With RPBE on rescaled PBEsol geometries, we obtain for the crystal surface cut parallel to the (4 3 -1) plane of Mo (#229) (non-reconstructed, misoriented from the (110) plane) (remark: not checked against measurements) a work function Φ of 4.2 eV.
Calculations on the carbon–germanium complex ($\mathrm{C_{O}}$–$\mathrm{Ge_{Si}}$) in alpha-quartz SiO$_2$ (charge -1, spin 1/2, about C1 symmetry, nucleus: O with 2 Si at 1.59 to 1.63 Å, 2.76 Å from the atom with the most spin) with r²SCAN on HSE06 geometries (remark: in a test radical the isotropic part was over 25% off the all-electron value) yield an isotropic ¹⁷O HFCC of -6.94 MHz and an axial component of the ¹⁷O hyperfine tensor, (A∥ − A$_{iso}$)/2 of -1.52 MHz.
Calculations on Ir on C's site in 3C-SiC (F-43m) with hybrid DFT (HSE06) yield a shortest Ir–Si separation, defect charge +1 of 2.19 angstrom and an Ir displacement from the ideal lattice site, charge state +1 of 0.00 angstrom.
Calculations on a free-standing (110) film of 3 cation layers cut from polar orthorhombic (Pca21) HfO2 (polar axis c, bare) with PBEsol on r²SCAN+rVV10 geometries (remark: not checked against measurements) yield an energy of the uncleaved crystal above the bulk monoclinic phase (space group P21/c) of 60.0 meV per cation.
With rev-vdW-DF2, we obtain for the sublimation 1/2 Zn2(C6H10NS2)4(s) → ZnC12H20N2S4(g) (C6H10NS2 has SMILES S=C([S-])N1CCCCC1) (1 formula unit per primitive cell of the P-1 molecular crystal) (remark: this method missed its lab check on differences between like compounds; this functional's sublimation energies depend on the pseudopotentials) an energy of sublimation in the static-lattice approximation of 171.7 kJ/mol and an enthalpy of sublimation at 298 K, estimated as the static sublimation energy minus 2RT of 166.7 kJ/mol.
Calculations on a tellurium dopant on a silicon site in β-MoSi$_2$ (#180) (at the chemical-potential limit giving the lowest formation energy, Δμ(Te) = -0.28 eV, Δμ(Si) = -0.49 eV (elemental references)) with r²SCAN with HSE06 band edges + a hydrogenic model with r²SCAN's band mass (remark: an unsure finite-size correction; not checked against measurements) yield a formation energy at the VBM for charge state +1 of 4.17 eV and a formation energy at the VBM for charge state 0 of 4.71 eV.
With r²SCAN+rVV10, we obtain for one Kr atom in hydrogenated amorphous silicon carbonitride (SiCN:H) with 21% H (modelled as Si46N32C26H28) (at one cell's bottleneck, in a ring of 6 Si, 3 C and 3 N atoms, centred 0.7 Å from the nearest atom of the undisturbed glass, closest contact Kr to H 2.34 Å) (remark: the glass is a bond-switching model; bonds of the glass change) a hop distance over the barrier of 4.7 angstrom, a largest net host-atom displacement for the hop across the barrier of 1.3 angstrom, a diffusion barrier of that individual hop from its less stable site, with coarser settings of 2.61 eV and an energy barrier for that single jump from its lower-energy side at coarser settings of 2.93 eV.
With RPBE, we obtain for (11-26)[1-100] symmetric tilt grain boundary in hcp Ru (remark: not checked against measurements) an ideal work of separation of 4.08 J/m².
With r²SCAN+rVV10, we obtain for the band of the rock of NH2 bonded to Hf and Si (mixed with the twist of NH2 bonded to Hf and Si; one mode per cell) at the reacting site before the step N-HfCl3* + NH3 → N-HfCl2(NH2)* + HCl (earlier: HfCl4 binds at N-H and loses Cl as HCl) on β-Si$_3$N$_4$(0001) with NH$_2$ and NH coverages of 6.0 and 6.0 nm⁻² (1.5 nm² surface cell) (remark: such values missed their lab check in r2SCAN+rVV10; less sure, as it couples to atoms that were held) a harmonic normal-mode frequency of 851 cm^-1.
Calculations on a single gas-phase pair of neutral Se and Kr atoms (lowest-lying state found, unrestricted orbitals) with scalar-relativistic Hartree-Fock (remark: unlike r2SCAN's) yield a N↑ − N↓ at 2.4 Å separation of 2.
Calculations on Ir(111) with one Ir atom 2.2 Å below the surface replaced by S with r²SCAN+rVV10 on rescaled rev-vdW-DF2 geometries (remark: the same calculation in rev-vdW-DF2 missed its lab check on pure metals) yield an E$_f$(S_Ir) referenced to H$_2$S(g) − H$_2$(g) and solid Ir of 1.97 eV and an E$_{seg}$ (vs. equivalent site 4.4 Å deep, negative when this site is preferred) of -0.67 eV.
Calculations on the reaction Ta(CH3CH(CH2)CH3)F4* + H* → TaF4* + CH3CH(CH3)CH3* on Al-terminated Al3Ta(110) with harmonic transition-state theory on rev-vdW-DF2 (remark: this method missed its lab check on barriers; a lower minimum lies just before the saddle) yield a base-10 logarithm of the per-site forward rate constant in s⁻¹ at 200 °C and unit coverages of 9.9, a base-10 logarithm of the per-site forward rate constant in s⁻¹ at 300 °C and unit coverages of 10.6 and a base-10 logarithm of the per-site forward rate constant in s⁻¹ at 400 °C and unit coverages of 11.0.